DFT results

Compound	Symmetry	System	Theory	Remark	Result
amorphous SiOC (9 at.% C, no H, modeled as Si42C10O64)	-	one Ar atom, most stable site in a single supercell, center 3.41 Å from the nearest unperturbed host atom, shortest guest–host distance d(Ar–O) = 3.42 Å	r2SCAN+rVV10	not checked against measurements; the glass is a bond-switching model	binding energy of the dissolved species in the host (free gas as zero, negative if bound) -0.25 eV; ZPE correction to E_sol 0.01 eV
tetragonal WSi2	I4/mmm	silicon-site magnesium (Mg_Si), chemical-potential range limited by precipitation of the pure elements or by vacancies forming spontaneously, without other compounds as competing phases	RPBE on r2SCAN geometries	not checked against measurements; may not be converged with the cell's size	solution energy of Mg under W-rich conditions, relative to bulk Mg 0.72 eV; solution energy of Mg under Si-rich conditions, relative to bulk Mg 1.17 eV
interstitial Ru in a-SiN:H with 20 at.% H	-	charge q = +1, E_F − E_VBM = E_g/2, mean of the per-cell minimum-energy sites	r2SCAN+rVV10 on r2SCAN geometries	not checked against measurements; the glass is a bond-switching model; the glass settled further in some cells	dissolution energy relative to bulk Ru 2.82 eV; E_sol vs. isolated Ru atom -3.85 eV
amorphous Si40O70 cell representing SiOₓ at x = 1.75	-	one H2O molecule, most stable site in a single supercell, center 2.84 Å from the nearest unperturbed host atom, shortest guest–host distance d(H–O) = 2.13 Å	rev-vdW-DF2 on r2SCAN+rVV10 geometries	not checked against measurements; the glass is a bond-switching model	binding energy of the dissolved species in the host (free gas as zero, negative if bound) -0.42 eV